Q: What does HSE06 give for a Si atom (bonded to 3 O at 1.61 to 1.63 Å and 1 Si at 2.49 Å; 1.4 Å from the defect's centre; 4.6 Å into the amorphous SiO2 from the interface) at an O vacancy (charge 0; 3.9 Å into the amorphous SiO2 from the interface) in a stack of SiO<sub>2</sub>-covered 4H-SiC(11-20) (remark: one small model of the interface)?
A: The intrinsic-atomic-orbital (IAO) charge of Si (ground state) is 1.39 e.

Task: estimate the HSE06 result for a Si atom (bonded to 1 H at 1.48 Å and 3 O at 1.62 to 1.63 Å; 2.6 Å from the defect's centre; 2.3 Å into the amorphous SiO2 from the interface at the Ga face (0001) of GaN) at an O vacancy (charge +2; 2.5 Å into the amorphous SiO2 from the interface at the Ga face (0001) of GaN) in a stack of SiO<sub>2</sub>/GaN stack with interfaces on the polar GaN faces (remark: one small model of the interface; a bond of the stack has broken; this charge may be bound only by the small cell).
Answer: intrinsic-atomic-orbital (IAO) charge of Si (ground state) 1.56 e

Q: What does HSE06 give for a Si atom (bonded to 3 O at 1.61 to 1.62 Å and 1 Si at 2.31 Å; bonded to the added O; 0.2 Å into the Si from the Si/SiO2 interface at the channel's upper face) at interstitial O (charge 0; 0.8 Å into the Si from the Si/SiO2 interface at the channel's upper face) in a stack of HfO<sub>2</sub>/SiO<sub>2</sub>/(001) Si heterostructure (remark: one small model of the interface)?
A: The intrinsic-atomic-orbital (IAO) charge of Si (ground state) is 1.46 e.

Q: What does HSE06 give for a Si atom (bonded to 4 O at 1.59 to 1.65 Å; 2.5 Å from the defect's centre; 2.6 Å into the amorphous SiO2 from the interface) at interstitial O (charge 0; 1.6 Å into the amorphous SiO2 from the interface) in a stack of a-SiO<sub>2</sub>/a-InGaZnO<sub>4</sub> stack (remark: one small model of the interface)?
A: The intrinsic-atomic-orbital (IAO) charge of Si (ground state) is 1.83 e.

Q: What does HSE06 give for a Si atom (bonded to 4 O at 1.58 to 1.65 Å; 3.3 Å from the defect's centre; 0.7 Å into the amorphous SiO2 from the interface) at interstitial H (charge -1; 0.5 Å into the amorphous SiO2 from the interface) in a stack of a-Hf<sub>0.5</sub>Zr<sub>0.5</sub>O<sub>2</sub>/a-SiO<sub>2</sub> stack (remark: one small model of the interface; includes a wider rearrangement of the stack)?
A: The intrinsic-atomic-orbital (IAO) charge of Si (ground state) is 1.76 e.

Q: What does HSE06 give for a Si atom (bonded to 1 S at 2.11 Å, 2 Ge at 2.34 Å and 1 Si at 2.42 Å; bonded to the added S; 0.9 Å into the Si0.75Ge0.25 from the Si0.75Ge0.25/SiO2 interface at the channel's lower face) at a Si dangling bond (backed by two Ge and one Si) with added S (charge -1; 0.2 Å into the Si0.75Ge0.25 from the Si0.75Ge0.25/SiO2 interface at the channel's lower face) in a stack of HfO<sub>2</sub>/SiO<sub>2</sub> dielectric stack on the (001) surface of Si<sub>0.75</sub>Ge<sub>0.25</sub> constrained in plane to the Si lattice constant (remark: one small model of the interface; the alloy is an ordered stand-in)?
A: The intrinsic-atomic-orbital (IAO) charge of Si (ground state) is 0.20 e.